DFT results

OH-terminated 4H-SiC(0001) (one OH per surface Si atom), band of the O-H stretch of hydrogen-bonded OH bonded to Si (the 3rd highest in wavenumber of 3 such; one mode per cell) at the reacting site after the step O-H* + Hf(NMe2)4 → O-Hf(NMe2)3* + HNMe2, cell covering 1.0 square nanometres | r²SCAN+rVV10 (remark: an idealized termination; the product may have lower forms) | harmonic wavenumber: 2372 cm^-1 | harmonic wavenumber after deuteration (H → D): 1752 cm^-1
hydroxylated α-cristobalite SiO2(101) (single silanols, 4.9 OH/nm²), band of the antisymmetric Si-O stretch of O bonded to Mg and two Si (mixed with the bend of OH bonded to Si; 2 modes per cell) at the reacting site before the step Mg-O-H* + HfCl4 → Mg-O-HfCl3* + HCl (earlier: MgCp2 binds at O-H and loses Cp as CpH, then H2O replaces the grafted group's Cp with OH, releasing CpH), cell covering 1.6 square nanometres | r²SCAN+rVV10 (remark: such values missed their lab check in r2SCAN+rVV10; other bonds also changed, which the equation doesn't show) | ω_harm (intensity-weighted mean): 979 cm^-1 | harmonic wavenumber after deuteration (H → D): 919 cm^-1
β-Si3N4(0001) with surface densities of 6.0 nm⁻² for NH2 and 6.0 nm⁻² for NH, band of the bend of NH bonded to two Si (mixed with the antisymmetric Si-N stretch of NH bonded to two Si; the higher in wavenumber of 2 such; 2 modes per cell) at the reacting site after the step N-H* + HfCl4 → N-HfCl3* + HCl, cell covering 1.5 square nanometres | r²SCAN+rVV10 (remark: such values missed their lab check in r2SCAN+rVV10; the product may have lower forms) | ω_harm (intensity-weighted mean): 1164 cm^-1 | harmonic wavenumber after deuteration (H → D): 1008 cm^-1
2H-WSe2 [P6_3/mmc], pair made of a P substitutional on Se and a Re substitutional on W, 2H polytype, at the measured lattice, charge 0, Cs symmetry, local vibrational mode: the 3rd highest of 3 | DFT (PBEsol) | harmonic wavenumber: 321 cm^-1
bixbyite Y2O3, pair made of a Ge substitutional on Y and a N substitutional on O, charge -2, C1 symmetry, local vibrational mode: the only one, mainly a stretch of Ge-N | PBEsol at r²SCAN's lattice (remark: its lab check passed, but had no case like this) | harmonic wavenumber: 665 cm^-1
α-GaN, pair made of a Ge substitutional on Ga and a P substitutional on N, charge +1, Cs symmetry, local vibrational mode: the highest of 3, mainly a stretch of Ge-P, in a phonon gap | DFT (r2SCAN) (remark: its lab check passed, but had no case like this) | harmonic wavenumber: 500 cm^-1
hydroxylated hexagonal La2O3(0001), with 10.0 OH per nm², band of the antisymmetric deformation of CH3 bonded to Si (6 modes per cell) at the reacting site after the step O-H* + SiMe3(NMe2) → O-SiMe3* + HNMe2, 1.2 nm² cell | r²SCAN+rVV10 (remark: such values missed their lab check in r2SCAN+rVV10; one of several forms of this termination; the product may have lower forms) | ω_harm (intensity-weighted mean): 1443 cm^-1 | harmonic wavenumber after deuteration (H → D): 1042 cm^-1
amorphous InGaZnO4 surface carrying 6.9 × 10¹⁴ OH/cm², band of the symmetric C-H stretch of CH3 bonded to Al (one mode per cell) at the reacting site after the step O-H* + O-AlMe2* → (O)2AlMe* + CH4 (earlier: AlMe3 monomer binds at O-H and loses Me as CH4), cell covering 1.2 square nanometres | rev-vdW-DF2 (remark: such values missed their lab check in r2SCAN+rVV10; one small patch, and a learned potential made the glass; the product may have lower forms) | harmonic wavenumber: 2924 cm^-1
clean Mo(110), band of the C-C stretch of CH bonded to two C and Co (mixed with the bend of CH bonded to two C and Co; the higher in wavenumber of 2 such; 2 modes per cell) at the reacting site after the step CoCp(CO)2 → Co(C5H5)(CO)* + CO*, cell covering 1.1 square nanometres | r²SCAN+rVV10 (remark: such values missed their lab check in r2SCAN+rVV10; the product may have lower forms) | ω_harm (intensity-weighted mean): 1360 cm^-1 | harmonic wavenumber after deuteration (H → D): 1336 cm^-1
Si(111) slab bearing a single chemisorbed OH on every top-layer atom, band of the O-H stretch of OH bonded to Si (3 modes per cell) at the reacting site after the step O-H* + HfCl4 → O-HfCl3* + HCl, cell covering 1.2 square nanometres | DFT (PBEsol) (remark: an idealized termination; the product may have lower forms) | ω_harm (intensity-weighted mean): 3666 cm^-1
hydroxylated monoclinic HfO2(001), with 7.6 bridging OH per nm², loss peak (mostly the O-H stretch of hydrogen-bonded OH bonded to two Hf; the highest in wavenumber of 3 such) in the infrared difference spectrum (after less before, reacting groups only, field normal to the surface, 20 cm-1 line width) of the step O-H* + (O)2HfCl2* → (O)3HfCl* + HCl (earlier: HfCl4 binds at O-H and loses Cl as HCl, then the grafted group loses Cl as HCl to another O-H; one surface proton had also moved), 1.1 nm² cell | r²SCAN+rVV10 (remark: such values missed their lab check in r2SCAN+rVV10; the product may have lower forms) | harmonic wavenumber: 3356 cm^-1
cubic (zinc-blende) ZnS(110) with H2S adsorbed two-thirds molecularly and one-third dissociatively as SH and H, at one molecule per surface Zn site, band of the rock of SH2 bonded to Zn (mixed with the wag of SH2 bonded to Zn; 3 modes per cell) at the reacting site before the step S-H* + MoO2Cl2 → S-MoO2Cl* + HCl, cell covering 1.2 square nanometres | DFT (PBEsol) | ω_harm (intensity-weighted mean): 633 cm^-1
zinc blende GaP [F-43m], pair made of a N substitutional on P and a Te substitutional on P, charge +1, Cs symmetry, local vibrational mode: the highest of 3, mainly a stretch of Ga-N | HSE06 at r²SCAN's lattice | ω_harm (64-site cell, 1 k-point): 520 cm^-1
diamond-cubic Ge [Fd-3m], pair made of substitutional Sb and an O interstitial, at the measured lattice, charge +1, C1 symmetry, local vibrational mode: the highest of 2, an asymmetric Ge-O-Ge stretch | RPBE | ω_harm (64-site cell, 1 k-point): 762 cm^-1
clean Ru(0001), band of the rock of CH3 bonded to N (mixed with the antisymmetric N-C stretch of CH3 bonded to N; the 3rd highest in wavenumber of 4 such; one mode per cell) at the reacting site after the step Ta(NMe2)5 → Ta(NMe2)4* + NMe2*, cell covering 1.0 square nanometres | DFT (PBEsol) (remark: such values missed their lab check in r2SCAN+rVV10; another conformer than in r2SCAN+rVV10; the product may have lower forms) | harmonic wavenumber: 1009 cm^-1
clean W(110), band of the skeletal bend at C bonded to Mo and O (mixed with the skeletal bend at Mo bonded to five C and four W; 4 modes per cell) at the reacting site after the step Mo(CO)6 → Mo(CO)5* + CO*, cell covering 1.1 square nanometres | DFT (PBEsol) (remark: such values missed their lab check in r2SCAN+rVV10; the product may have lower forms) | ω_harm (intensity-weighted mean): 512 cm^-1